Simulation summary

* rhombohedral carbon dioxide (CO₂) (R-3c): G0W0 from r²SCAN theoretical Eg^dir (G0W0+SOC) 11.32 eV, smallest vertical gap minus band gap by single-shot GW including spin-orbit effects 0.11 eV
* orthorhombic ordered Mg₀.₄Cd₀.₂Zn₀.₄S (Cmc2₁): HSE06 hybrid DFT theoretical Eg (direct) 3.50 eV, theoretical band gap in the presence of spin-orbit coupling 3.47 eV
* Ruddlesden-Popper Ca₃Ti₂O₇: DD-RSH-CAM offset of the lowest direct gap above the band gap calculated with DD-RSH-CAM 0.06 eV
* cubic Zr₃PbC (Pm-3m), (110) surface: r²SCAN+rVV10 work function φ 3.10 eV
* triclinic La₇LuAg₈O₁₆ (P-1), (123) surface: r2SCAN meta-GGA surface energy γ 0.58 J/m^2
* tetragonal Mn₂Pd₃ (I4/mmm): r2SCAN meta-GGA mass density 9.65 g/cm^3, energy above the lowest-energy combination of other phases 18 meV atom⁻¹, cohesive energy 4.23 eV per atom, Fermi-level density of states 0.28 per eV per atom
* hexagonal LaPdP (P6₃/mmc): r2SCAN meta-GGA net magnetic moment μ 0.00 μB per atom
* Co19Si8B4 (C2): r2SCAN meta-GGA formation energy from the elements -0.33 eV per atom
* orthorhombic Zr₃TlC (Cmcm): r2SCAN meta-GGA net magnetic moment μ 0.00 μB per atom
* KNaSe2O7 (P-1): r2SCAN meta-GGA theoretical Eg (direct) 4.08 eV
* tetragonal CaNi₄₇Cu₁₆ (I4/mmm): r2SCAN meta-GGA theoretical band-gap energy 0.00 eV
* perovskite SrBiO₃: r²SCAN for the defects, against the other code's G0W0 band edges p-type doping limit above the G0W0 VBM 0.45 eV, depth of the n-type pinning level below the G₀W₀ quasiparticle CBM 0.41 eV